Relaxed structures from a DFT study of Te on As's site at the perfect screw dislocation in GaAs (F-43m)

They can include metastable forms and reference structures, such as a clean host or a free molecule. Learned potentials proposed many of the starting structures, and made any amorphous part.

The defect in the dipole's cell (As287Ga288Te, charge +1), relaxed in r2SCAN:
576
Lattice="21.2493 -19.6576 2.0034 20.655 19.6576 -2.0062 0 0 16.0337" pbc="T T T"
Ga 30.106 10.237 -0.978
As 27.774 9.472 -0.756
Ga 13.838 6.886 -0.674
As 13.843 9.34 -0.743
As 25.452 6.192 -0.564
Ga 16.154 10.177 -0.594
Ga 23.118 10.265 -0.568
As 16.153 12.633 -0.558
Ga 25.427 13.562 -0.594
As 18.507 6.125 -0.503
Ga 20.815 6.969 -0.487
As 20.807 9.423 -0.528
As 23.112 12.721 -0.507
Ga 18.461 13.476 -0.472
Ga 18.535 3.673 -0.359
As 18.439 15.93 -0.324
Ga 20.739 16.785 -0.296
Ga 40.735 0.403 0.023
As 20.664 19.234 -0.032
Ga 5.791 0.482 0.11
As 25.686 -3.671 0.395
Ga 14.123 -2.955 0.38
As 5.69 2.921 0.383
Ga 36.013 3.612 0.427
Ga 27.997 -2.843 0.484
Ga 30.007 0.32 0.462
As 33.7 2.733 0.591
Ga 8.005 3.693 0.62
As 11.854 -3.882 0.691
As 8.01 6.159 0.735
As 30.403 -6.952 0.845
Ga 11.812 -6.296 0.768
Ga 31.292 6.953 0.905
As 10.336 9.397 0.987
As 31.291 9.409 0.973
As 9.46 -6.968 1.115
Ga 10.33 6.935 1.065
Ga 32.712 -6.158 1.208
As 28.933 6.268 1.221
Ga 12.666 10.167 1.214
As 32.698 -3.671 1.307
As 12.727 2.782 1.331
Ga 26.609 10.286 1.291
As 15.016 6.09 1.376
As 17.322 9.379 1.427
As 24.291 9.459 1.421
As 26.614 12.745 1.362
Ga 14.98 13.446 1.432
Ga 7.04 -2.767 1.526
Ga 15.029 3.632 1.522
Ga 28.827 3.87 1.464
As 21.984 6.158 1.526
Ga 17.329 6.923 1.477
Ga 24.29 7.006 1.454
Ga 19.633 10.219 1.477
As 19.623 12.674 1.527
Ga 21.932 13.517 1.522
As 4.739 -3.638 1.583
Ga 35.031 -2.932 1.588
As 26.597 2.886 1.592
As 10.712 -0.569 1.658
As 19.706 2.851 1.681
Ga 22.004 3.704 1.666
As 21.899 15.969 1.68
As 34.892 -0.484 1.913
Ga 12.946 0.368 1.918
Ga 26.592 0.412 1.917
As 17.502 -0.453 2.025
As 24.325 -0.405 1.991
Ga 2.286 0.439 2.002
Ga 19.793 0.404 1.972
Ga 37.223 0.374 2.006
As 6.958 -0.333 2.094
As 20.014 -16.805 2.288
Ga 22.317 -15.952 2.304
As 22.191 -3.696 2.292
Ga 17.57 -2.904 2.276
Ga 24.49 -2.846 2.335
As 22.288 -13.499 2.442
As 19.921 -6.989 2.442
Ga 22.231 -6.149 2.448
As 15.269 -3.752 2.402
As 37.182 2.814 2.386
Ga 4.538 3.73 2.405
Ga 17.636 -12.739 2.486
Ga 24.6 -12.663 2.517
As 17.623 -10.283 2.539
As 24.594 -10.206 2.548
Ga 19.937 -9.444 2.49
Ga 15.281 -6.205 2.536
As 15.318 -13.581 2.581
As 26.91 -6.91 2.612
As 29.263 -3.635 2.624
Ga 10.612 -2.914 2.61
Ga 26.908 -9.366 2.683
As 9.177 3.011 2.722
Ga 32.487 3.652 2.729
Ga 12.969 -9.475 2.754
As 12.969 -7.027 2.769
Ga 29.241 -6.109 2.793
As 32.481 6.108 2.833
Ga 30.001 0.587 3.024
Ga 30.11 10.25 3.034
Ga 9.077 0.606 3.067
As 11.523 6.105 3.138
As 33.92 -7.039 3.205
Ga 8.287 -6.098 3.184
Ga 11.525 3.638 3.231
As 30.141 2.998 3.285
Ga 13.84 6.915 3.338
Ga 27.765 7.027 3.287
As 13.831 9.376 3.271
As 27.778 9.476 3.27
As 8.315 -3.63 3.359
Ga 31.562 -2.932 3.374
Ga 16.15 10.189 3.414
Ga 23.115 10.258 3.442
Ga 25.423 13.552 3.406
As 18.5 6.113 3.505
As 25.457 6.191 3.45
Ga 20.808 6.96 3.521
As 20.804 9.415 3.479
As 16.143 12.645 3.45
As 23.11 12.712 3.499
Ga 18.454 13.484 3.539
As 36.221 -3.755 3.572
Ga 3.544 -2.832 3.647
As 16.215 2.809 3.585
Ga 25.451 3.739 3.588
Ga 38.523 -2.906 3.697
As 23.161 2.886 3.696
Ga 18.524 3.658 3.65
As 18.426 15.939 3.688
Ga 20.727 16.792 3.717
As 38.458 -0.454 3.947
As 27.879 -0.353 3.907
As 3.387 -0.394 3.989
As 20.952 -0.426 4.003
Ga 16.262 0.371 3.968
Ga 23.226 0.437 3.978
Ga 40.752 0.403 3.999
As 20.638 19.24 3.992
As 13.936 -0.484 4.069
Ga 5.655 0.439 4.074
Ga 33.904 0.371 4.062
As 23.484 -16.771 4.285
Ga 18.839 -15.996 4.324
As 18.734 -3.728 4.295
Ga 21.033 -2.875 4.268
Ga 18.762 -6.181 4.44
As 25.685 -3.647 4.401
Ga 14.078 -2.927 4.388
As 31.68 -0.586 4.352
As 5.712 2.906 4.393
Ga 35.992 3.638 4.447
As 18.806 -13.541 4.469
As 25.764 -13.475 4.528
Ga 21.119 -12.697 4.455
As 21.107 -10.241 4.497
Ga 23.422 -9.403 4.536
As 16.453 -7.021 4.526
As 23.409 -6.945 4.478
Ga 27.989 -2.794 4.468
Ga 14.156 -12.758 4.633
Ga 16.461 -9.474 4.56
Ga 25.723 -6.107 4.57
As 33.683 2.787 4.628
Ga 28.077 -12.658 4.701
As 14.147 -10.309 4.706
As 28.077 -10.206 4.709
As 11.744 -3.663 4.676
Ga 8 3.831 4.68
Ga 11.759 -6.146 4.769
As 7.989 6.252 4.758
Ga 30.402 -9.43 4.94
As 30.411 -6.974 4.859
Ga 31.277 6.946 4.904
As 10.339 9.409 4.997
As 31.287 9.403 4.979
As 9.451 -6.946 5.131
Ga 10.335 6.95 5.072
Ga 32.764 -6.309 5.205
As 28.957 6.166 5.236
As 32.807 -3.893 5.29
Ga 12.665 10.178 5.257
Ga 26.596 10.297 5.299
As 12.72 2.733 5.369
Ga 28.939 3.702 5.373
As 15.011 6.071 5.38
As 17.321 9.375 5.431
As 24.286 9.454 5.43
As 26.597 12.746 5.373
Ga 7.06 -2.81 5.499
Ga 15.026 3.607 5.537
As 21.978 6.159 5.535
Ga 17.324 6.916 5.485
Ga 24.285 6.999 5.462
Ga 19.634 10.218 5.482
As 19.628 12.675 5.53
Ga 14.981 13.442 5.455
Ga 21.939 13.522 5.527
As 4.746 -3.654 5.582
Ga 35.075 -2.96 5.594
As 26.628 2.922 5.593
Ga 9.041 0.554 5.672
As 19.699 2.85 5.689
Ga 21.996 3.707 5.677
As 21.911 15.977 5.68
As 35.144 -0.507 5.936
Ga 26.72 0.484 5.885
As 17.494 -0.462 5.973
As 6.833 -0.39 6.024
As 24.425 -0.384 5.997
Ga 2.279 0.44 6.047
Ga 19.773 0.401 5.951
Ga 37.386 0.378 6.017
Ga 12.851 0.328 6.132
As 20.014 -16.808 6.292
Ga 22.316 -15.959 6.307
As 22.205 -3.684 6.308
Ga 17.559 -2.909 6.27
As 22.29 -13.504 6.448
As 15.261 -3.761 6.383
Ga 24.507 -2.829 6.35
As 37.2 2.813 6.379
Ga 4.536 3.729 6.387
Ga 17.637 -12.73 6.498
Ga 24.602 -12.665 6.526
Ga 19.94 -9.437 6.502
As 19.927 -6.982 6.455
Ga 15.277 -6.214 6.531
Ga 22.239 -6.14 6.46
As 15.321 -13.565 6.604
As 17.626 -10.275 6.552
As 24.59 -10.21 6.555
As 26.899 -6.933 6.613
As 29.223 -3.662 6.603
Ga 12.962 -9.48 6.727
Ga 26.908 -9.391 6.685
As 12.959 -7.027 6.716
As 9.172 2.866 6.654
Ga 29.219 -6.122 6.789
Ga 10.61 -3.015 6.823
Ga 32.435 3.649 6.769
As 32.462 6.111 6.841
As 31.653 -0.605 6.923
Ga 30.103 10.24 7.038
As 10.697 -0.591 7.082
As 11.508 6.098 7.141
Ga 8.266 -6.105 7.205
Ga 31.563 -3.033 7.176
Ga 11.48 3.636 7.206
Ga 27.762 7.028 7.247
As 33.914 -7.027 7.275
As 30.127 2.869 7.331
Ga 13.839 6.885 7.343
As 13.843 9.339 7.274
As 27.772 9.472 7.257
As 8.272 -3.65 7.399
Ga 16.155 10.177 7.422
Ga 23.118 10.267 7.449
Ga 25.426 13.565 7.421
As 18.506 6.125 7.514
As 25.458 6.187 7.453
Ga 20.814 6.969 7.531
As 20.806 9.424 7.489
As 16.154 12.633 7.459
As 23.112 12.722 7.51
Ga 18.462 13.476 7.545
As 36.216 -3.761 7.608
Ga 3.56 -2.823 7.647
As 16.237 2.815 7.603
Ga 25.467 3.734 7.604
Ga 38.515 -2.908 7.721
As 23.166 2.889 7.696
Ga 18.532 3.673 7.659
As 18.44 15.93 7.692
Ga 20.74 16.785 7.721
Ga 33.809 0.324 7.859
Ga 23.217 0.439 7.949
As 38.454 -0.46 8.018
As 3.487 -0.38 8.001
As 20.926 -0.42 7.995
As 27.78 -0.393 7.974
Ga 16.426 0.38 7.973
Ga 40.736 0.403 8.04
As 20.665 19.234 7.984
As 14.187 -0.505 8.057
Ga 5.791 0.483 8.127
As 23.479 -16.768 8.296
Ga 18.845 -15.986 8.331
As 18.721 -3.721 8.3
Ga 21.021 -2.869 8.271
Ga 29.988 0.553 8.31
Ga 18.752 -6.175 8.447
As 25.696 -3.659 8.411
Ga 14.122 -2.954 8.397
As 5.691 2.922 8.4
Ga 35.99 3.615 8.435
As 18.814 -13.535 8.475
As 25.767 -13.473 8.539
Ga 21.125 -12.695 8.46
As 21.11 -10.241 8.504
Ga 23.423 -9.403 8.545
As 16.441 -7.013 8.535
As 23.411 -6.948 8.487
Ga 28.009 -2.817 8.499
Ga 14.136 -12.741 8.645
Ga 16.45 -9.469 8.569
Ga 25.725 -6.115 8.578
As 33.679 2.737 8.6
Ga 8.006 3.693 8.637
Ga 28.074 -12.635 8.745
As 14.127 -10.281 8.714
As 28.078 -10.185 8.734
As 11.854 -3.882 8.707
Ga 11.812 -6.296 8.785
As 8.011 6.159 8.751
As 30.404 -6.952 8.862
Ga 31.283 6.968 8.905
Ga 30.41 -9.418 8.952
As 10.336 9.397 9.004
As 31.292 9.421 8.99
As 9.459 -6.965 9.131
Ga 10.33 6.935 9.082
Ga 32.711 -6.156 9.223
As 28.939 6.261 9.225
Ga 12.666 10.167 9.23
As 32.698 -3.668 9.321
As 12.726 2.783 9.348
Ga 28.938 3.841 9.285
Ga 26.608 10.293 9.301
As 15.016 6.09 9.394
As 17.322 9.379 9.445
As 24.292 9.461 9.436
As 26.614 12.75 9.376
Ga 14.981 13.446 9.449
Ga 7.04 -2.766 9.542
Ga 15.028 3.632 9.539
As 21.985 6.16 9.542
Ga 17.328 6.924 9.494
Ga 24.292 7.007 9.462
Ga 19.633 10.22 9.494
As 19.623 12.674 9.544
Ga 21.932 13.518 9.539
As 4.738 -3.635 9.6
Ga 35.032 -2.933 9.602
As 26.655 2.91 9.592
As 10.712 -0.569 9.675
As 19.703 2.852 9.699
Ga 22 3.705 9.681
As 21.899 15.969 9.697
As 34.893 -0.486 9.921
Ga 12.946 0.368 9.935
Ga 26.598 0.442 9.919
As 17.502 -0.453 10.043
As 24.335 -0.397 10.004
Ga 2.287 0.44 10.019
Ga 19.793 0.405 9.991
Ga 37.223 0.373 10.021
As 6.958 -0.332 10.111
As 20.017 -16.805 10.3
Ga 22.319 -15.951 10.319
As 22.195 -3.692 10.308
Ga 17.57 -2.903 10.293
Ga 24.495 -2.838 10.348
As 15.27 -3.751 10.419
As 37.189 2.816 10.382
Ga 4.539 3.73 10.422
As 22.289 -13.498 10.458
Ga 17.634 -12.739 10.501
Ga 24.601 -12.662 10.533
Ga 19.937 -9.442 10.507
As 19.923 -6.987 10.458
Ga 22.233 -6.145 10.464
As 15.316 -13.58 10.596
As 17.623 -10.282 10.554
As 24.595 -10.204 10.564
As 26.911 -6.907 10.627
Ga 15.282 -6.203 10.553
As 29.267 -3.632 10.636
Ga 10.612 -2.913 10.626
Ga 26.908 -9.364 10.699
As 9.177 3.011 10.739
Ga 32.487 3.66 10.72
Ga 12.969 -9.471 10.768
As 12.97 -7.024 10.785
Ga 29.241 -6.105 10.808
As 32.485 6.117 10.831
Ga 30.021 0.592 10.92
Ga 30.112 10.259 11.046
Ga 9.077 0.607 11.084
As 33.921 -7.039 11.22
Ga 8.288 -6.095 11.2
As 30.137 3.006 11.225
Ga 11.525 3.638 11.248
As 11.523 6.106 11.155
Ga 27.765 7.042 11.268
As 13.831 9.377 11.287
As 27.779 9.488 11.277
As 8.315 -3.627 11.376
Ga 31.561 -2.919 11.385
Ga 13.84 6.915 11.355
Ga 16.15 10.189 11.431
Ga 25.424 13.552 11.423
As 18.5 6.114 11.522
As 25.461 6.198 11.46
Ga 20.809 6.962 11.535
As 20.805 9.416 11.495
Ga 23.116 10.259 11.456
As 16.143 12.646 11.468
As 23.111 12.712 11.516
As 36.222 -3.756 11.588
As 16.215 2.81 11.603
Ga 25.461 3.744 11.565
Ga 18.454 13.484 11.556
Ga 38.524 -2.907 11.714
Ga 3.544 -2.832 11.664
As 23.17 2.89 11.703
Ga 18.523 3.659 11.667
As 18.425 15.94 11.705
Ga 20.727 16.792 11.735
As 27.908 -0.341 11.893
As 38.459 -0.454 11.962
As 3.387 -0.393 12.006
As 20.961 -0.422 12.02
Ga 16.263 0.372 11.985
Ga 23.236 0.441 11.991
Ga 40.753 0.404 12.015
As 20.637 19.241 12.01
As 13.936 -0.482 12.086
Ga 33.9 0.342 12.072
Ga 5.655 0.439 12.091
As 23.485 -16.77 12.301
Ga 18.845 -15.994 12.334
As 18.738 -3.725 12.311
Ga 21.037 -2.871 12.283
As 31.655 -0.567 12.344
As 25.69 -3.641 12.414
Ga 14.079 -2.925 12.404
As 5.712 2.907 12.41
Ga 36.034 3.648 12.446
As 18.809 -13.539 12.483
As 25.764 -13.475 12.544
Ga 21.122 -12.695 12.47
As 21.109 -10.238 12.513
As 16.456 -7.018 12.542
As 23.412 -6.942 12.494
Ga 18.764 -6.178 12.456
Ga 27.992 -2.78 12.473
Ga 14.16 -12.752 12.644
Ga 16.464 -9.47 12.575
Ga 23.424 -9.4 12.552
Ga 25.726 -6.102 12.586
As 33.731 2.785 12.585
Ga 28.078 -12.657 12.717
As 14.15 -10.303 12.721
As 28.077 -10.205 12.725
As 11.745 -3.66 12.693
Ga 7.999 3.831 12.697
Ga 11.761 -6.142 12.785
As 7.989 6.253 12.775
As 30.411 -6.973 12.874
Ga 31.299 6.958 12.893
Ga 30.403 -9.429 12.956
As 10.339 9.409 13.014
As 31.292 9.412 12.992
As 9.452 -6.939 13.148
Ga 10.334 6.951 13.089
Ga 32.764 -6.309 13.218
Ga 28.867 3.797 13.187
As 28.959 6.228 13.238
As 32.808 -3.892 13.297
Ga 12.665 10.179 13.273
Ga 26.598 10.295 13.313
As 12.72 2.733 13.386
As 15.011 6.072 13.397
As 17.321 9.376 13.448
As 24.287 9.456 13.446
As 26.599 12.745 13.391
Ga 7.061 -2.809 13.516
As 21.979 6.161 13.549
Ga 17.324 6.917 13.502
Ga 24.285 7.002 13.47
Ga 19.634 10.219 13.499
As 19.628 12.675 13.547
Ga 14.98 13.443 13.472
Ga 21.939 13.521 13.544
As 4.746 -3.654 13.6
Ga 35.076 -2.964 13.61
As 26.62 2.929 13.589
Ga 15.026 3.608 13.555
Ga 9.041 0.554 13.689
As 19.705 2.852 13.704
Ga 22.002 3.709 13.685
As 21.911 15.976 13.697
Ga 26.751 0.483 13.872
As 17.498 -0.46 13.989
As 35.146 -0.51 13.952
As 6.833 -0.39 14.041
As 24.446 -0.375 14.011
Ga 19.777 0.403 13.966
Ga 37.39 0.377 14.031
Ga 12.851 0.328 14.149
Ga 2.279 0.439 14.065
As 20.015 -16.807 14.306
Ga 22.317 -15.959 14.323
As 22.21 -3.679 14.324
Ga 17.561 -2.907 14.286
As 15.263 -3.759 14.399
Ga 24.513 -2.824 14.363
As 37.208 2.813 14.394
Ga 4.534 3.728 14.404
As 22.291 -13.504 14.464
Ga 17.646 -12.725 14.512
Ga 24.602 -12.664 14.542
Ga 19.944 -9.433 14.518
As 19.931 -6.978 14.472
Ga 15.281 -6.21 14.547
Ga 22.243 -6.137 14.476
As 15.33 -13.557 14.614
As 17.631 -10.27 14.568
As 24.591 -10.21 14.572
As 26.9 -6.933 14.629
As 29.224 -3.66 14.617
Ga 12.968 -9.473 14.74
Ga 26.909 -9.391 14.701
As 12.962 -7.022 14.732
As 9.171 2.867 14.671
Ga 32.669 3.706 14.701
Ga 29.22 -6.12 14.804
Ga 10.61 -3.015 14.84
As 32.48 6.14 14.846
As 31.67 -0.618 14.948
As 10.697 -0.591 15.1
Ga 8.267 -6.105 15.222
Ga 31.569 -3.046 15.189
Ga 11.48 3.637 15.223
As 11.508 6.099 15.158
As 33.913 -7.025 15.291
Te 30.138 2.848 15.333
Ga 27.751 7.029 15.271
As 8.272 -3.65 15.417
As 36.215 -3.76 15.627
As 16.239 2.816 15.619
Ga 25.465 3.744 15.61
Ga 38.514 -2.908 15.738
Ga 3.56 -2.824 15.665
As 23.169 2.889 15.709
Ga 33.823 0.32 15.878
As 38.452 -0.46 16.035
As 3.487 -0.381 16.019
As 20.932 -0.418 16.01
As 27.762 -0.416 15.995
Ga 16.427 0.381 15.989
Ga 23.226 0.438 15.962
As 14.187 -0.505 16.073
As 23.477 -16.768 16.314
Ga 18.852 -15.986 16.347
As 18.723 -3.718 16.316
Ga 21.024 -2.867 16.287
As 18.815 -13.535 16.492
Ga 21.126 -12.695 16.477
As 21.11 -10.242 16.521
As 23.408 -6.952 16.504
Ga 18.756 -6.172 16.464
As 25.767 -13.474 16.556
Ga 16.459 -9.462 16.586
Ga 23.423 -9.406 16.562
As 16.444 -7.008 16.552
Ga 25.722 -6.124 16.595
Ga 14.16 -12.723 16.658
As 14.134 -10.268 16.73
Ga 28.074 -12.635 16.762
As 28.077 -10.185 16.751
Ga 30.41 -9.417 16.969
